With r2SCAN+rVV10 with HSE06 band edges, we obtain for P213 OsSi(100) on Fd-3m Si(111), fit 2 a valence-band offset (film minus the substrate) of 0.495 eV and a conduction-band offset (film minus the substrate) of 0.173 eV.

With r2SCAN, we obtain for Ti₃Sb deposited on Al₂O₃ (remark: a learned potential made the glass; this method failed a lab check: effective work function on HfO₂) an effective workfunction Φ_eff of 3.66 eV.

Calculations on I4/mmm Ba2ZnN2(001) on R-3m LiRhO2(10-14) with r2SCAN+rVV10 with HSE06 band edges yield a valence-band offset (film minus the substrate) of 0.672 eV and a conduction-band offset (film minus the substrate) of -1.53 eV.

Calculations on Yb3Si5 on InGaAs2(110) with r2SCAN with HSE06 band edges (remark: this method failed a lab check: a barrier's change between two contacts on one III–V crystal; this method failed a lab check: a barrier's change between two nitrides or other such compounds on Si or Ge) yield an electron Schottky barrier of -0.302 eV and a hole Schottky barrier of 0.821 eV.